First-principles data

DFT-r2SCAN run on TiSi (space group Pnma), brittle cleavage parallel to the (010) crystallographic plane, FeB-type structure, axes b < c < a, cut between atomic planes 1.82 Å apart, with Ti and Si outermost on both sides finished: rigid separation energy (at a rigid opening of 0.15 Å) = 0.137 J/m², rigid separation energy (at a rigid opening of 0.3 Å) = 0.480 J/m², rigid separation energy (at a rigid opening of 0.45 Å) = 0.937 J/m², rigid separation energy (at a rigid opening of 0.6 Å) = 1.439 J/m², rigid separation energy (at a rigid opening of 0.8 Å) = 2.091 J/m², rigid separation energy (at a rigid opening of 1.05 Å) = 2.767 J/m²
DFT-r2SCAN run on BaZrO3 (space group Pm-3m), cleavage on the (110) plane, cubic perovskite structure, a cut that shares one atomic plane's atoms between the two sides, with O outermost on both sides (remark: this cut was chosen for its relaxed work, and a flat one may break fewer bonds) finished: rigid separation energy (at a rigid opening of 1.4 Å) = 3.146 J/m², rigid separation energy (at a rigid opening of 1.9 Å) = 3.823 J/m², rigid separation energy (at a rigid opening of 2.6 Å) = 4.289 J/m², rigid separation energy (at a rigid opening of 3.6 Å) = 4.520 J/m², rigid separation energy (rigidly separated, far apart) = 4.616 J/m²
DFT-r2SCAN run on Cu (space group Fm-3m), (100) cleavage through a layer of interstitial N, 3.92 N per nm² or 1 per 4 primitive cells of the plane, neutral cell, cut between atomic planes 1.79 Å apart finished: rigid separation energy (at a rigid opening of 0.25 Å) = 0.246 J/m², rigid separation energy (at a rigid opening of 0.45 Å) = 0.602 J/m², rigid separation energy (at a rigid opening of 0.65 Å) = 0.970 J/m², rigid separation energy (at a rigid opening of 0.9 Å) = 1.377 J/m², rigid separation energy (at a rigid opening of 1.4 Å) = 1.946 J/m², rigid separation energy (at a rigid opening of 2.2 Å) = 2.368 J/m²
DFT-r2SCAN run on AlP (space group F-43m), brittle cleavage parallel to the (110) crystallographic plane, cut between atomic planes 1.94 Å apart, with Al and P outermost on both sides finished: rigid separation energy (at a rigid opening of 1.05 Å) = 1.722 J/m², rigid separation energy (at a rigid opening of 1.4 Å) = 2.246 J/m², rigid separation energy (at a rigid opening of 1.9 Å) = 2.719 J/m², rigid separation energy (at a rigid opening of 2.6 Å) = 3.014 J/m², rigid separation energy (at a rigid opening of 3.6 Å) = 3.134 J/m², rigid separation energy (rigidly separated, far apart) = 3.172 J/m²